Computed values

With DFT-PBE, we obtain for trigonal ScCu$_2$InO$_4$ (space group #164) an elastic tensor component C$_{33}$ of 332.7 GPa, an elastic tensor component C$_{44}$ of 19.99 GPa, a Poisson's ratio from the Hill-averaged bulk and shear moduli of 0.354, a longitudinal wave speed c$_L$ in a polycrystal of 5.852 km s⁻¹, an aggregate shear-wave velocity V$_S$ of 2.781 km s⁻¹ and a Debye temperature from elastic constants of 390.2 K. Calculations on trigonal GaAlAsSb (space group #156) (at the lattice parameters of GaAlPSb) with PBE+D3 yield an elastic tensor component C$_{33}$ of 149.5 GPa, an elastic tensor component C$_{44}$ of 26.40 GPa, a Poisson's ratio from the Hill-averaged bulk and shear moduli of 0.299, a longitudinal wave speed c$_L$ in a polycrystal of 4.958 km s⁻¹, an aggregate shear-wave velocity V$_S$ of 2.654 km s⁻¹ and a Debye temperature from elastic constants of 301.7 K. With DFT-PBE, we obtain for h-tungsten trioxide (space group #191) an elastic tensor component C$_{33}$ of 586.4 GPa, an elastic tensor component C$_{44}$ of 57.49 GPa, a Poisson's ratio from the Hill-averaged bulk and shear moduli of 0.241, a longitudinal wave speed c$_L$ in a polycrystal of 7.269 km s⁻¹, an aggregate shear-wave velocity V$_S$ of 4.247 km s⁻¹ and a Debye temperature from elastic constants of 564.8 K. As measured, WO3 (phase not stated) has a Debye temperature of 380 K (1 to 55 K, calorimetric, heat capacity). Calculations on tetragonal Ga$_2$AlSb$_3$ (space group #119) with WC yield an elastic tensor component C$_{33}$ of 81.61 GPa and an elastic tensor component C$_{44}$ of 38.44 GPa. Calculations on tetragonal Bi$_2$O$_2$Te (bismuth oxytelluride) (space group #139) with DFT-PBEsol yield an elastic tensor component C$_{33}$ of 104.2 GPa and an elastic tensor component C$_{44}$ of 33.19 GPa. With DFT-PBEsol, we obtain for Ga2CS (space group P3m1) (remark: doubtful) an elastic tensor component C$_{33}$ of 152.7 GPa and a Poisson's ratio from the Hill-averaged bulk and shear moduli of 0.242. With WC, we obtain for tetragonal SrS$_2$ (strontium disulfide) (space group #140) an elastic tensor component C$_{33}$ of 96.37 GPa, an elastic tensor component C$_{44}$ of 29.99 GPa, a Poisson's ratio from the Hill-averaged bulk and shear moduli of 0.264, a longitudinal wave speed c$_L$ in a polycrystal of 5.199 km s⁻¹, an aggregate shear-wave velocity V$_S$ of 2.943 km s⁻¹ and a Debye temperature from elastic constants of 341.1 K. With rev-vdW-DF2, we obtain for tetragonal MgPbO$_2$ (space group #99) an elastic tensor component C$_{33}$ of 13.13 GPa, an elastic tensor component C$_{44}$ of 1.98 GPa and a Poisson's ratio from the Hill-averaged bulk and shear moduli of 0.299.